Simulation summary

Task: estimate the r²SCAN ΔSCF on r²SCAN+rVV10 geometries result for a C atom (in C4H13HfO4; bonded to 3 H and O; C-O 1.44 Å) of reacted Hf(OMe)4 (turned into C4H13HfO4 (with H from the slab, on O)) on amorphous SiO₂ terminated with 2.1 OSiMe3 and 2.1 OH per nm² (surface coverage 0.69 nm⁻²) (remark: not checked against measurements; one small patch, and a learned potential made the glass; the surface is metastable, as it has a lower form; other products may be lower).
Answer: C 1s core-electron binding energy shift (ΔCEBE) from C bonded to 3 H and O in an isolated Hf(OMe)4 molecule -0.43 eV, initial-state part of the C 1s shift (relative to C bonded to 3 H and O in gaseous Hf(OMe)4) 0.42 eV and final-state (screening) part of the C 1s shift (relative to C bonded to 3 H and O in gaseous Hf(OMe)4) -0.85 eV